Computed values

compound  space group  case  functional  result
BaPbCdO2Br2  Cm  -  vdW-DF-C09  enthalpy of formation -2.0 eV/atom
InWO$_{4}$  Cmmm, #65  -  RPA@r²SCAN  enthalpy of formation -1.9 eV/atom
Ta2NbSi3C6  P3m1  -  r²SCAN-L  DOS near E$_{F}$ (about ±0.4 eV) 0.344 states/eV per atom
WC-type TaC  P$\bar{6}$m2, #187  [11$\bar{2}$0], [1$\bar{1}$00] shear strain component = +3.38%  PBEsol  lowest optical phonon frequency at Γ (imaginary shown as negative) 500.6 cm^-1